At the HSE06 level, a V_N–F complex near the Si3N4/polar GaN interface (1.4 Å deep in a-Si3N4 on N-face GaN (000-1), interface 2) (remark: one site in one model) shows a M_tot (spin) for charge state 0 of 0.00 μ_B, a nearest-neighbour distance of the F atom (F–Si), q = 0 of 1.605 Å and an IAO-based partial atomic charge on F at total charge 0 of -0.52 e.

According to HSE06, W on Ga's site with added H near the interface of amorphous HfO2 on amorphous InGaZnO4 (6.1 Å into the amorphous InGaZnO4 from interface 1) (remark: one site in one model) has a M_tot (spin) for charge state +3 of 1 μ_B and a largest Hirshfeld atomic magnetic moment, on W, in charge state +3 of 0.74 μ_B.

At the HSE06 level, oxygen-vacancy–fluorine complex near the interface of an amorphous SiO2 film on amorphous InGaZnO4 (0.1 Å from interface 2 on the amorphous SiO2 side) (remark: one site in one model) shows a M_tot (spin) for charge state +1 of 0.00 μ_B, a nearest-neighbour distance of the F atom (F–Si), q = +1 of 1.637 Å and an IAO-based partial atomic charge on F at total charge +1 of -0.54 e.

According to HSE06, gallium vacancy near the heterointerface of pseudomorphic Al0.5Ga0.5N grown on GaN(0001) (4.1 Å deep on the Al0.5Ga0.5N side of interface 1 with Ga-polar (0001) GaN, 4 N neighbours) (remark: one site in one model; the defect moves or rebonds away from this site) has a M_tot (spin) for charge state +3 of 0.00 μ_B and a d_min(N–N) across the vacancy, q = +3 of 1.26 Å.

According to HSE06, V_C near the SiO2/4H-SiC(1-100) interface (distance to interface 2: 3.8 Å, within 4H-SiC, site coordination: 4 Si) (remark: one site in one model) has a M_tot (spin) for charge state +2 of 0.00 μ_B and a d_min(Si–Si) across the vacancy, q = +2 of 3.24 Å.

According to HSE06, a Si vacancy near the interface of SiO2 on Si(111) (4.0 Å into the Si from interface 1, at a site bonded to 4 Si) (remark: one site in one model) has a M_tot (spin) for charge state -1 of 1 μ_B, a d_min(Si–Si) across the vacancy, q = -1 of 2.79 Å and a largest Hirshfeld atomic magnetic moment, on Si, in charge state -1 of 0.26 μ_B.

According to HSE06-D3(BJ) on r²SCAN+rVV10 geometries, one N atom on suspended single-layer 1H-MoS2 with one upper-face S replaced by O (from-below landing configuration) has a net spin magnetisation of 1 μ_B and a calculated electronic bandgap at the Gamma point (periodic sheet, 81 atoms) of 1.34 eV.

At the HSE06 level, a Si vacancy near the interface of pseudomorphic Si0.5Ge0.5 on Si(001) (d = 7.5 Å into Si from interface 1, 4 bonded Si neighbours) (remark: one site in one model) shows a M_tot (spin) for charge state -2 of 0.00 μ_B and a d_min(Si–Si) across the vacancy, q = -2 of 2.63 Å.

At the HSE06 level, an O vacancy near the interface of HfO2/SiO2 on Si(001) (model 2) (a-SiO2, 1.0 Å from interface 3, the 2nd SiO2/HfO2 interface, site with 2 Si neighbours) (remark: one site in one model) shows a M_tot (spin) for charge state 0 of 0.00 μ_B and a d_min(Si–Si) across the vacancy, q = 0 of 2.48 Å.

At the HSE06 level, interstitial O near the interface of amorphous Al2O3 on amorphous In3GaZn2O8 (5.0 Å into the amorphous Al2O3 from interface 2, bonded to 2 Al + 1 O at charge 0, bonded to 3 Al at charge -2) (remark: one site in one model) shows a M_tot (spin) for charge state 0 of 0.00 μ_B, a d_min of the O atom (bond to O, q = 0) of 1.453 Å and an IAO-based partial atomic charge on O at total charge 0 of -0.46 e.

According to HSE06, Hf on Si's site near the interface of Hf0.5Zr0.5O2/SiO2 on Si(001) (1.5 Å into the amorphous SiO2 from interface 2, the first interface of SiO2 with Hf0.5Zr0.5O2, at a site bonded to 4 O) (remark: one site in one model) has a M_tot (spin) for charge state 0 of 0.00 μ_B, a nearest-neighbour distance of the Hf atom (Hf–O), q = 0 of 1.918 Å and an IAO-based partial atomic charge on Hf at total charge 0 of 1.58 e.

At the HSE06 level, extra In atom at an interstitial site near the amorphous Al2O3/amorphous InGa3Zn2O8 interface (1.0 Å into the amorphous Al2O3 from interface 1, bonded to 4 O at charge +3) (remark: one site in one model; the defect moves or rebonds away from this site) shows a M_tot (spin) for charge state +3 of 0.00 μ_B, a nearest-neighbour distance of the In atom (In–O), q = +3 of 2.032 Å and an IAO-based partial atomic charge on In at total charge +3 of 1.34 e.

At the HSE06 level, Se-site Ti in free-standing InSe single layer (remark: the same atoms are lower as another defect; such sites, shapes and spins missed their lab check) shows a spin magnetic moment per supercell, charge state +2 of 4 μ_B, a nearest-neighbor distance of the Ti atom (to Se) in the +2 charge state of 2.69 Å, an atomic charge of Ti by Bader partitioning, total charge +2 of 1.03 e, a spin magnetic moment per supercell, charge state +1 of 3 μ_B, a nearest-neighbor distance of the Ti atom (to Se) in the +1 charge state of 2.70 Å and an atomic charge of Ti by Bader partitioning, total charge +1 of 1.04 e.

At the HSE06-D3(BJ) on r²SCAN+rVV10 geometries level, single P atom on free-standing 1H-WS2 (monolayer), two S vacancies, one per face, at the shortest possible distance (where the atom lands) shows a net spin magnetisation of 1 μ_B and a calculated electronic bandgap at the Gamma point (periodic sheet, 79 atoms) of 1.14 eV.

According to HSE06, an O vacancy plus N close to the interface between amorphous Al2O3 and β-phase Ga2O3(-201) (1.1 Å from interface 1 on the amorphous Al2O3 side) (remark: one site in one model) has a M_tot (spin) for charge state -1 of 0.00 μ_B, a nearest-neighbour distance of the N atom (N–Al), q = -1 of 1.795 Å and an IAO-based partial atomic charge on N at total charge -1 of -1.15 e.

According to HSE06, an O vacancy with added N near the interface of monoclinic HfO2(001) on amorphous SiO2 (within monoclinic HfO2, 0.8 Å away from interface no. 2) (remark: one site in one model) has a M_tot (spin) for charge state +1 of 0.00 μ_B, a nearest-neighbour distance of the N atom (N–O), q = +1 of 1.451 Å and an IAO-based partial atomic charge on N at total charge +1 of -0.58 e.

At the HSE06 level, extra O atom at an interstitial site near the amorphous ZrO2/amorphous Al2O3 interface (in amorphous Al2O3, 0.9 Å away from interface 1, relaxed coordination 2 × Al + 1 × Zr in charge state +2 and 3 × Al in charge state -2) (remark: one site in one model; its depth differs with its charge) shows a M_tot (spin) for charge state -1 of 1 μ_B, a nearest-neighbour distance of the O atom (O–Al), q = -1 of 1.817 Å, an IAO-based partial atomic charge on O at total charge -1 of -0.91 e and a largest Hirshfeld atomic magnetic moment, on O, in charge state -1 of 0.60 μ_B.

According to RPBE-D3(0) on r²SCAN+rVV10 geometries, one Ar atom on free-standing graphene with a four-atom hole (one C and its three neighbours) (physically adsorbed) has a net spin magnetisation of 0.01 μ_B.

At the HSE06 level, an O vacancy with added F near the interface of SiO2 on Si0.5Ge0.5(001) strained to Si (0.3 Å into the Si0.5Ge0.5 from interface 1) (remark: one site in one model) shows a M_tot (spin) for charge state +1 of 0.00 μ_B, a nearest-neighbour distance of the F atom (F–Si), q = +1 of 1.793 Å and an IAO-based partial atomic charge on F at total charge +1 of -0.46 e.

According to HSE06, F on S's site in free-standing monolayer WS2 (2H) under 2% biaxial compression (remark: such sites, shapes and spins missed their lab check) has a spin magnetic moment per supercell, charge state -1 of 0.0 μ_B, a nearest-neighbor distance of the F atom (to W) in the -1 charge state of 2.19 Å and an atomic charge of F by Bader partitioning, total charge -1 of -0.75 e.

According to HSE06, C on Si's site near the interface of Si4O5N2 on Si(001) (1.5 Å into the amorphous Si4O5N2 from interface 2, at a site bonded to 1 N + 3 O) (remark: one site in one model) has a M_tot (spin) for charge state 0 of 0.00 μ_B, a nearest-neighbour distance of the C atom (C–O), q = 0 of 1.372 Å and an IAO-based partial atomic charge on C at total charge 0 of 0.73 e.

According to HSE06, an adatom of Pt on free-standing monolayer 1T-ZrS2 (remark: such sites, shapes and spins missed their lab check) has a spin magnetic moment per supercell, charge state -1 of 1 μ_B, a nearest-neighbor distance of the Pt atom (to S) in the -1 charge state of 2.33 Å, a vertical height of Pt above the outermost atomic layer of the monolayer, charge state -1 of 0.48 Å, an atomic charge of Pt by Bader partitioning, total charge -1 of -0.26 e, a spin magnetic moment per supercell, charge state -2 of 0.0 μ_B and a nearest-neighbor distance of the Pt atom (to S) in the -2 charge state of 2.34 Å.

At the HSE06 level, substitutional O on the N site near the interface of Al2O3 on GaN(0001) (6.1 Å into the GaN from interface 2 (N-face (000-1) GaN against Al2O3), site bonded to 4 Ga) (remark: one site in one model) shows a M_tot (spin) for charge state +1 of 0.00 μ_B, a nearest-neighbour distance of the O atom (O–Ga), q = +1 of 2.020 Å and an IAO-based partial atomic charge on O at total charge +1 of -0.70 e.

At the HSE06 level, oxygen-vacancy–nitrogen complex near the interface of an amorphous HfO2 film on amorphous In2O3 (2.0 Å from interface 1 on the amorphous HfO2 side) (remark: one site in one model) shows a M_tot (spin) for charge state -1 of 0.00 μ_B, a nearest-neighbour distance of the N atom (N–Hf), q = -1 of 2.083 Å and an IAO-based partial atomic charge on N at total charge -1 of -0.96 e.

At the HSE06 level, a Si vacancy decorated with 2 H atoms near the interface of Si3N4 on Si(001) (d_int = 1.2 Å (in Si, from interface #1)) (remark: one site in one model) shows a M_tot (spin) for charge state +2 of 0.00 μ_B.

According to HSE06, an Al vacancy near the interface of Si3N4 on polar Al0.25Ga0.75N surfaces (1.4 Å deep in Al0.25Ga0.75N from interface 2, the N-polar (000-1) face of Al0.25Ga0.75N in contact with Si3N4, 4-fold N coordinated) (remark: one site in one model) has a M_tot (spin) for charge state +1 of 0.00 μ_B and a d_min(N–N) across the vacancy, q = +1 of 1.24 Å.

At the rev-vdW-DF2 on r²SCAN+rVV10 geometries level, one C atom on ML h-BN (freestanding, no defects) (where the atom lands) shows a net spin magnetisation of 2 μ_B.

At the HSE06 level, an O vacancy with 2 N in place of 2 O beside it near the interface of SiO2 on the polar faces of GaN (0.7 Å deep in a-SiO2 on Ga-face GaN (0001), interface 1) (remark: one site in one model; involves a charge at which two N have bonded as N2 or its anion; its depth differs with its charge) shows a M_tot (spin) for charge state +4 of 0.00 μ_B.

At the HSE06 level, an O-decorated regular Ge-Ge bond near the GeO2/Ge(001) interface (d_int = 1.1 Å (in Ge, from interface #1)) (remark: one site in one model) shows a M_tot (spin) for charge state -2 of 0.00 μ_B, a nearest-neighbour distance of the O atom (O–Ge), q = -2 of 1.780 Å and an IAO-based partial atomic charge on O at total charge -2 of -0.84 e.

According to HSE06, substitutional Ga on the Al site near the interface of Al2O3 on Al0.25Ga0.75N(0001) (a-Al2O3/Al0.25Ga0.75N(0001) Ga-face, interface 1, 4.8 Å into the a-Al2O3, site bonded to 4 O) (remark: one site in one model) has a M_tot (spin) for charge state -1 of 1 μ_B, a nearest-neighbour distance of the Ga atom (Ga–O), q = -1 of 1.863 Å, an IAO-based partial atomic charge on Ga at total charge -1 of 0.82 e and a largest Hirshfeld atomic magnetic moment, on Ga, in charge state -1 of 0.49 μ_B.

According to HSE06, F on S's site in free-standing monolayer SnS (puckered) (remark: such sites, shapes and spins missed their lab check) has a spin magnetic moment per supercell, charge state -1 of 0.0 μ_B, a nearest-neighbor distance of the F atom (to Sn) in the -1 charge state of 2.16 Å, an atomic charge of F by Bader partitioning, total charge -1 of -0.84 e, a spin magnetic moment per supercell, charge state -2 of 1 μ_B, a nearest-neighbor distance of the F atom (to Sn) in the -2 charge state of 2.25 Å and a vertical height of F above the outermost atomic layer of the monolayer, charge state -2 of 0.12 Å.

At the HSE06 level, a Si dangling bond (backed by two Si and one Ge, a centre of the Pb family) with added SH near the interface of SiO2 on Si0.75Ge0.25(001) strained to Si (0.9 Å into the Si0.75Ge0.25 from interface 1) (remark: one site in one model; its depth differs with its charge) shows a M_tot (spin) for charge state 0 of 0.00 μ_B.